First-principles data

| crystal | space group | functional | result |
|---|---|---|---|
| HfSiO4 | I41/amd | r²SCAN | bulk/shear modulus ratio 2.08; speed of longitudinal sound waves 7.49 km s⁻¹; shear-wave speed c<sub>s</sub> 4.06 km s⁻¹; average acoustic velocity 4.53 km s⁻¹; Debye temperature 610 K; theoretical minimum κ<sub>L</sub> 1.8 W m-1 K-1 |
| TiMnTe<sub>4</sub> | #10 | r2SCAN+rVV10 | net magnetization 0.55 Bohr magnetons per atom |
| Nb<sub>4</sub>Ta<sub>2</sub>Ba<sub>7</sub>O<sub>21</sub> | #166 | r²SCAN | V/N 14.2 Å³/atom |
| C<sub>10</sub>H<sub>8</sub>Cl<sub>2</sub>CuN<sub>2</sub> | #15 | r2SCAN+rVV10 shifted to the HSE06 gap | photon energy at which the direct absorption coefficient reaches 1 μm⁻¹ 3.72 eV; calculated optical absorption onset relative to E<sub>g</sub> 0.55 eV; photon energy at which the direct absorption coefficient reaches 10 μm⁻¹ 4.25 eV; direct-transition absorption coefficient α(589 nm) 0.00 per μm; limiting efficiency of a 0.5-micrometre-thick solar cell based on the direct absorption spectrum 0.8 % |
| pyroxene LiGe<sub>2</sub>VO<sub>6</sub> | - | r2SCAN+U | 46 component of the elastic stiffness tensor in Voigt notation 0.1 GPa |
| RhTaSi | #11 | r²SCAN | 5d-projected electron count per Ta site in the occupied bands 4.0; occupied Ta 5d band center relative to the Fermi level -2.99 eV; 4d-projected electron count per Rh site in the occupied bands 8.3; occupied Rh 4d band center relative to the Fermi level -3.59 eV; 3p-projected electron count per Si site in the occupied bands 2.9; occupied Si 3p band center relative to the Fermi level -4.37 eV |
| Hf<sub>2</sub>ScYAs<sub>4</sub> | #10 | r²SCAN | 4d-projected electron count per Y site in the occupied bands 2.2; 3d-projected electron count per Sc site in the occupied bands 1.8; occupied Sc 3d band center relative to the Fermi level -3.02 eV; 5d-projected electron count per Hf site in the occupied bands 2.9; 4s-projected electron count per As site in the occupied bands 1.5; occupied As 4s band center relative to the Fermi level -11.77 eV |
| CuIrSrSi<sub>2</sub> | #119 | r²SCAN | hyperbolic window width 0.00 eV; interband ε<sub>2</sub> averaged over 800–2500 nm 29 |
| Al<sub>3</sub>Pd<sub>4</sub>Si | #146 | r²SCAN | 4d-projected electron count per Pd site in the occupied bands 9.3; occupied Pd 4d band center relative to the Fermi level -4.48 eV; 3p-projected electron count per Al site in the occupied bands 2.1; occupied Al 3p band center relative to the Fermi level -4.62 eV; 3p-projected electron count per Si site in the occupied bands 2.8; occupied Si 3p band center relative to the Fermi level -4.83 eV |
| Ca3YGa4 | P4/mmm | r²SCAN | optical reflectivity R at 450 nm 60 %; optical reflectivity R at 550 nm 62 %; optical reflectivity R at 633 nm 57 %; optical reflectivity R at 650 nm 57 % |
| Pd<sub>6</sub>RhMg | #123 | r²SCAN | plasma frequency 4.55 eV; Fermi velocity v<sub>F</sub> (rms) 3.68 ×10⁵ m/s; λ × ρ<sub>0</sub> 11.2 ×10⁻¹⁶ Ω m²; minimum plasma energy ħω_p 3.74 eV; largest intraband plasma frequency 4.91 eV; product of resistivity and electron mean free path along the most favourable axis 9.56 ×10⁻¹⁶ Ω m² |
| Pd6Cu2Au | Fmmm | r²SCAN | resistivity–mean free path product along the worst axis 10.3 ×10⁻¹⁶ Ω m² |
| Rh<sub>6</sub>ZrU | #123 | r²SCAN | zirconium electric field gradient (V<sub>zz</sub>) -0.21 ×10²¹ V/m²; Zr-site field-gradient asymmetry parameter 0.00; magnitude of the Zr quadrupole coupling constant 0.887 MHz; Zr NQR frequency ν<sub>NQR</sub> (highest line) 0.266 MHz |
| La<sub>3</sub>BSe<sub>6</sub> | #36 | r2SCAN with spin–orbit coupling | VB spin splitting 5 meV; valence-band spin-splitting coefficient α 0.11 eV Å; conduction band spin-splitting energy 0.00 meV |
| GaZn<sub>2</sub>RhSr | #123 | r²SCAN | interband ε<sub>2</sub> averaged over 800–2500 nm 5.8 |
| scandium zirconate (Sc<sub>4</sub>Zr<sub>3</sub>O<sub>12</sub>) | #1 | r²SCAN | 24 component of the elastic stiffness tensor in Voigt notation -6.9 GPa; 25 component of the elastic stiffness tensor in Voigt notation -13.8 GPa; 26 component of the elastic stiffness tensor in Voigt notation 23.7 GPa; 34 component of the elastic stiffness tensor in Voigt notation 21.0 GPa; 35 component of the elastic stiffness tensor in Voigt notation 1.1 GPa; 36 component of the elastic stiffness tensor in Voigt notation -19.7 GPa |
| Al<sub>2</sub>CuHf<sub>6</sub> | #189 | r²SCAN | resistivity–mean free path product along the worst axis 43.8 ×10⁻¹⁶ Ω m² |
| Ag<sub>6</sub>SbF<sub>12</sub> | #148 | r²SCAN | Ag magnetic moment 0.11 Bohr magnetons |
| Co<sub>3</sub>Si | #63 | r²SCAN | net magnetization 0.85 Bohr magnetons per atom |
| ScPaSr<sub>2</sub>Sb<sub>4</sub> | #10 | r2SCAN+rVV10 shifted to the HSE06 gap | 589 nm refractive index along an indicatrix axis inclined at 9° to a 3.21; index of refraction along b at a wavelength of 589 nm 3.50; refractive index at 589 nm nearly normal to the ab plane 3.36 |
| V5Mo4Zn | P4/mmm | r²SCAN | optical absorption per unit volume of a small spherical particle in water between 400 and 700 nm 10 μm²/μm³; optical absorption per unit volume of a small spherical particle in water between 700 and 1350 nm 3.5 μm²/μm³ |
| Co<sub>7</sub>Te<sub>4</sub>O<sub>12</sub>Br<sub>6</sub> | #15 | r2SCAN+U | 11 component of the elastic stiffness tensor in Voigt notation 56.7 GPa; 12 component of the elastic stiffness tensor in Voigt notation 22.2 GPa; 13 component of the elastic stiffness tensor in Voigt notation 21.0 GPa; 22 component of the elastic stiffness tensor in Voigt notation 74.1 GPa; 23 component of the elastic stiffness tensor in Voigt notation 24.6 GPa; 33 component of the elastic stiffness tensor in Voigt notation 51.1 GPa |
| MnAg<sub>3</sub>Cl<sub>7</sub> | #8 | r2SCAN+U+rVV10 | Mn magnetic moment 3.85 Bohr magnetons |
| Mn<sub>3</sub>NbB<sub>2</sub> | #191 | r²SCAN | density of states at the Fermi energy 0.52 per eV per atom |
| Ga<sub>2</sub>NiMgBa | #123 | r²SCAN | Im ε<sub>inter</sub> at ħω = 0.5 eV 28; Im ε<sub>inter</sub> at ħω = 0.75 eV 21; Im ε<sub>inter</sub> at ħω = 1 eV 18; Im ε<sub>inter</sub> at ħω = 1.25 eV 22; Im ε<sub>inter</sub> at ħω = 1.5 eV 22; Im ε<sub>inter</sub> at ħω = 2 eV 27 |
| Ti6PdGaN2 | Fm-3m | r²SCAN | V/N 13.7 Å³/atom |
| Sn<sub>2</sub>Zn<sub>2</sub>Ca | #12 | r²SCAN | average QTAIM atomic volume of Ca 16.1 Å^3; average QTAIM atomic volume of Zn 18.9 Å^3; average QTAIM atomic volume of Sn 31.8 Å^3 |
| MnLiFrS<sub>2</sub> | #119 | r2SCAN+rVV10 | distance to the convex hull 0.0 meV/atom; density 4.80 g/cc; heat of formation with spin-orbit effects included -1.404 eV atom⁻¹ |
| RuAg<sub>3</sub>Cl<sub>7</sub> | #8 | HSE06 | calculated E<sub>g</sub> 0.93 eV |
| NiGeS | #29 | r²SCAN | nickel electric field gradient (V<sub>zz</sub>) -1.93 ×10²¹ V/m²; Ni-site field-gradient asymmetry parameter 0.21; magnitude of the Ni quadrupole coupling constant 7.55 MHz; Ni NQR frequency ν<sub>NQR</sub> (highest line) 3.80 MHz; germanium electric field gradient (V<sub>zz</sub>) 8.74 ×10²¹ V/m²; Ge-site field-gradient asymmetry parameter 0.07 |
| Pu<sub>2</sub>F<sub>5</sub> | #15 | r²SCAN | d<sub>NN</sub>(Pu–F) 2.41 Å |
| GaIr<sub>6</sub>Fe<sub>5</sub> | #65 | r²SCAN | magnitude of the Fe spin magnetic moment with spin-orbit coupling 3.35 Bohr magnetons; magnitude of the Ir spin magnetic moment with spin-orbit coupling 0.15 Bohr magnetons |